monoclinic ZrO₂, nitrogen–lanthanum complex (N_O–La_Zr), charge +3, spin 1/2, on the O site with 3 Zr at a mean 2.09 Å, about C1 symmetry, nucleus: Zr with 7 O at 2.04 to 2.44 Å, 3.41 Å from the atom with the most spin / PBEsol on HSE06 geometries (remark: the isotropic part is numerically unsure by about 3 MHz; the isotropic part lacks core polarization) / isotropic ⁹¹Zr hyperfine coupling a: -8.40 MHz